First-principles data

| formula | case | theory | remark | result |
|---|---|---|---|---|
| rutile SnO₂ | manganese on the tin site, charge -1, spin 2, about C2h symmetry, nucleus: O with 2 Sn at 2.00 to 2.01 Å and 1 Mn at 2.12 Å, 2.12 Å from the atom with the most spin, mean of 2 alike | PBEsol on HSE06 geometries | - | isotropic part of the ¹⁷O hyperfine tensor -9.26 MHz; ¹⁷O anisotropic HFCC A_aniso (A∥ = A_iso + 2A_aniso) -1.13 MHz; oxygen-17 quadrupole coupling constant (QCC) 5.82 MHz; integrated spin magnetization in the atom's Voronoi volume 0.061 electrons |
| amorphous InGaZnO4 (cooled at 270 K/ps) | O atom (of a hydroxyl; neighbours Zn at 2.04 Å (which has 4 O), In at 2.15 Å (5 O), In at 2.28 Å (4 O); H at 1.005 Å; 1.01 Å from the defect) at interstitial H (charge -1; as a hydroxyl; nearest metals In at 2.4 Å, In at 2.6 Å, Zn at 2.6 Å, Zn at 2.8 Å and Ga at 2.9 Å) | HSE06 ΔSCF on r2SCAN geometries | a learned potential made the glass; it may ionize in a larger cell; metals trap two of the electrons, and in HSE06 such forms are almost never as stable as charge +1; includes a lasting rearrangement of the glass; without the cell's charged background, about 0.2 eV higher per unit of positive charge | O 1s XPS binding energy shift vs. the mean over O atoms in the defect-free film 0.86 eV |
| otherwise clean AlN(10-10) | reaction H* + H* → H2(g) (recombinative desorption) at two top atoms that face each other across a trough (Al-H and N-H), 1.23 nm² cell | r2SCAN+rVV10 | - | Bader atomic charge Q(Al) of the reacting atom in the transition-state structure 2.46 e; Bader atomic charge Q(N) of the reacting atom in the transition-state structure -2.34 e |
| GaP (F-43m) at a substitutional Al doping level of 7.7×10²⁰ cm⁻³ (Ga-site dopant fraction x = 3.12%) | periodic array of neutral dopants, at the undoped r2SCAN lattice, no spin-orbit coupling | HSE06 on r2SCAN geometries | not checked against measurements | undoped-host L-valley offset E_L − E_c 0.240 eV; dopant-induced change in the L-valley offset from the conduction band edge 0.021 eV; height of the zone-center valley above the bottom of the conduction band in the pure host 0.508 eV; conduction valley shift (E_Γ − E_c)_doped − (E_Γ − E_c)_undoped 0.046 eV |
| gaseous c-C5F10 | name: decafluorocyclopentane | G0W0@ωB97X-D3(BJ)//ωB97X-D3(BJ) | not checked against measurements | ionization energy of occupied level 15, counted from the highest, degenerate levels grouped 39.0 eV; ionization energy of occupied level 16, counted from the highest, degenerate levels grouped 39.5 eV; ionization energy of occupied level 18, counted from the highest, degenerate levels grouped 40.7 eV |
| amorphous In-Zn oxide (In:Zn = 1:3) | H atom (of a hydroxyl; nearest O at 1.073 and 1.34 Å; its O has Zn at 1.91 Å (which has 4 O), In at 2.16 Å (5 O), In at 2.17 Å (6 O)) at interstitial H (charge +1; as a hydroxyl; nearest metals Zn at 2.4 Å, Zn at 2.5 Å, In at 2.6 Å, In at 2.7 Å and In at 2.7 Å) | r²SCAN | such values missed their lab check, which had only other elements; a learned potential made the glass | ²H C_Q 0.078 MHz; EFG asymmetry parameter η 0.12 |
| rutile GeO₂ | zinc on the germanium site, charge 0, spin 1, about Cs symmetry, nucleus: O with 3 Ge at 1.89 to 1.90 Å, 2.63 Å from the atom with the most spin, mean of 2 alike | PBEsol on HSE06 geometries | another electronic state than HSE06's | isotropic part of the ¹⁷O hyperfine tensor 0.23 MHz; ¹⁷O anisotropic HFCC A_aniso (A∥ = A_iso + 2A_aniso) -3.07 MHz; oxygen-17 quadrupole coupling constant (QCC) 6.98 MHz; integrated spin magnetization in the atom's Voronoi volume 0.035 electrons |
| rutile (TiO₂) | platinum on the titanium site, net spin 1 μB at charge -1 and 0 μB at charge -2 | HSE | the spin is unsure; depends on the cell's size; such values missed their lab check | Franck–Condon energy E_FC in final charge state -1, from the ground-state geometry of initial charge state -2 0.44 eV; Huang–Rhys factor S for relaxation in charge state -1 from the geometry of charge state -2 7.4; effective phonon energy at charge -1, -1/-2 configuration coordinate 39 meV; Franck–Condon energy E_FC in final charge state -2, from the ground-state geometry of initial charge state -1 0.40 eV; Huang–Rhys factor S for relaxation in charge state -2 from the geometry of charge state -1 6.6; effective phonon energy at charge -2, -1/-2 configuration coordinate 37 meV |
| amorphous-state HfOF₂ | ligand transfer F* + Sn(acac)2 → acac* + SnF(acac), which hands acac to a top Hf atom (originally bonded to 6 F), 1.39 nm² cell | ωB97M-V//r2SCAN+rVV10 | not checked against measurements; one site of one small amorphous model | E(most strongly bound state found) − E(separated reactants) -3.14 eV; ΔE (most strongly bound state found → separated products) 2.25 eV |
| breaking of the Si-Ge bond in a cluster model of SiGe, SiH₂(GeH₃)-GeH₃, by HF with H₃O⁺ participation in the aqueous phase | 3 further explicit waters, etchant at 1 mol/L, its parts already together, associative path | r2SCAN-D4/SMD//B3LYP-D4 | this method missed its lab check; no saddle was found, so a constrained structure stands in for it | ΔG at 25 °C from the separated reactants to the first transition state (Si–F bond formation with hydrogen transfer) 112.0 kJ mol⁻¹ |
| oxidation of the Si–Ge bond in SiGe (modeled as a Si(OH)₃-GeH₃ cluster) by H₂O₂ together with F⁻ in aqueous solution | 3 further explicit waters, etchant at 1 mol/L, its parts already together, multistep oxidation | LC-ωPBE-D3(BJ)/SMD//B3LYP-D4 | this method missed its lab check | ΔG(separated reactants → reactant complex) at 25 °C 3.3 kJ mol⁻¹; G_rel of the 1st TS (forming Si–F bond, 25 °C, zero at separated reactants) 30.9 kJ mol⁻¹; ΔG of the first intermediate (adduct) vs. separated reactants at 25 °C 23.5 kJ mol⁻¹; G(TS2) − G(separated reactants) for the Si–Ge bond-breaking step at 25 °C 51.4 kJ mol⁻¹; Gibbs free energy of the second intermediate (bond cleaved, new group on the central atom) relative to the separated reactants at 25 °C 22.1 kJ mol⁻¹; Gibbs energy of the third transition state relative to the separated reactants (Ge-O forms, O-O breaks and H transfer, 25 °C) 87.6 kJ/mol |
| Ga on Mo's site in free-standing monolayer 2H-MoSe2 | - | rev-vdW-DF2 | - | stable defect charge q (E_F = midgap) 0.00 e |